Simulation summary

Task: estimate the DFT (PBEsol) result for AgZr$_{2}$ (I4/mmm).
Answer: electronic density of states near the Fermi level (within about 0.2 eV) 0.656 states/eV per atom, mean Fermi speed 4.104 10⁵ m/s, unscreened plasma energy averaged over polarisation directions 4.189 eV, in-plane Drude plasma frequency 4.005 eV, bare c-axis plasma frequency ω$_{p}$,c 4.533 eV and direction-averaged ρλ 13.79 10⁻¹⁶ Ω m²

Task: estimate the MACE-MPA-0 (machine-learned potential) result for AlGaIn₂Sb₄ (#115) (-1.2% biaxial strain parallel to (001)).
Answer: elastic strain energy 1.634 meV per atom and average of the two in-plane principal stresses (tension taken as positive) -0.668 GPa